Calculated properties

With HSE, we obtain for YCu3Se3 in #148 a computed lowest direct bandgap of 2.06 eV and a computed band-gap energy (incl. SOC) of 1.89 eV. As measured, YCu3Se3 (trigonal, P-3) has a band gap of 0.88 eV (thermal gap from conductivity).
With HSE, we obtain for CsTlY2S4 in #187 a computed lowest direct bandgap of 3.47 eV, a computed band-gap energy (incl. SOC) of 2.44 eV and a computed min. direct gap (incl. SOC) of 3.44 eV.
With HSE, we obtain for CuGa2(SeO3)4 in #14 a computed lowest direct bandgap of 4.00 eV.
Calculations on ordered Bi2Te2.5S0.5 in #8 with HSE yield a computed lowest direct bandgap of 0.85 eV and a computed band-gap energy (incl. SOC) of 0.00 eV.